Computed values

formula, space group, system, functional, remark, result, observed
As, Cmce, "sheet, 3 layers", r2SCAN+D3(BJ), -, EA 4.12 eV, -
WTi3C4, R-3m, "neutral W vacancy, supercell size: 32 atoms", PBEsol, -, average displacement of first-nearest-neighbor atoms away from the defect site 0.022 Å; greatest distance moved by any host atom 0.053 Å, -
MoPb2, P6222, "(0001) surface, 12.6 Å film", LDA, doubtful: it includes the strain energy of another functional's geometry, E_surf 0.88 J m-2, -
Cd5STe4, R3m, "(11-20)-oriented surface, d_slab = 4.5 Å", PBE+D3, -, EA 3.05 eV, -
Sn5Ge2Si5, Pmm2, "As substituting for Si (site 4 of 5), 1 in 10", vdW-DF-cx, doubtful: it includes the strain energy of another functional's geometry, substitutional energy 0.16 eV, -
Hf3SiO8, Cmmm, "(100)-oriented surface, d_slab = 9.9 Å", MACE-MPA-0 (machine-learned potential), -, E_surf 1.06 J m-2, -
GaP, R-3m, "(0001)-oriented surface, d_slab = 19.3 Å", PET-MAD-S 1.6 (machine-learned potential), -, E_surf 1.55 J m-2, "GaP (F-43m): surface energy 0.94 J/m² ((110) face, fracture energy, fracture experiments)"
BaHCl, P4/nmm, "(100)-oriented surface, d_slab = 8.7 Å", PBEsol, -, height difference between the highest and lowest nuclei in the film 6.548 Å; shortest interatomic distance 2.512 Å, -
Al3Ga3As4Bi2, Cm, -, PBE0, -, calculated largest eigenvalue gap in the neighborhood of the Fermi level 1.402 eV; calculated energy gap between occupied and unoccupied states 1.402 eV, -
AlIn3S6, R3, "Sn substituting for Al, 1 in 4", PBE0, "doubtful: the moment doesn't fit the electron count, so bands are partly filled on this k-mesh", calculated largest eigenvalue gap in the neighborhood of the Fermi level 1.437 eV; calculated energy gap between occupied and unoccupied states 0.000 eV; total spin moment per cell 0.750 Bohr magnetons; maximum spin magnetic moment on a single atom 0.153 Bohr magnetons, -
W2MoSi6, C222, "(001)-oriented surface, d_slab = 13.2 Å", PBEsol, -, mean NN distance 2.497 Å; height difference between the highest and lowest nuclei in the film 11.09 Å; shortest interatomic distance 2.431 Å, -
LuLaTe6, -, "Se substituting for Te (next to 1 La and 4 Lu) in a sheet, under +2.4% of biaxial strain in its plane, 16.7% Se", rSCAN, doubtful, electron work function 5.29 eV, -
Ga2AlPAs2, I-4m2, "Hg dopant on an Al site, substituted fraction x = 1/5", PBE+D3(BJ), doubtful: it includes the strain energy of another functional's geometry, substitutional energy 2.01 eV, -
LiBGeO4, I-4, -, HSE06@PBE, -, calculated largest eigenvalue gap in the neighborhood of the Fermi level 6.435 eV; calculated energy gap between occupied and unoccupied states 6.435 eV, -
cubic BaF2, Fm-3m, "neutral Li interstitial, 24-atom cell", PBEsol, doubtful, total spin moment per cell 0.185 Bohr magnetons; maximum spin magnetic moment on a single atom 0.004 Bohr magnetons, -
quartz (SiO2), P3_121, "F dopant on an O site, substituted fraction x = 1/18", PBE, -, substitutional energy 2.93 eV, -